Simulation summary

SnIrZr (F-43m), O interstitial (O_i) by r2SCAN → binding energy of one added O atom 2.18 eV, volume that one added O atom takes up 8.8 Å³, change of the cell's net moment with one O atom added 0.00 μB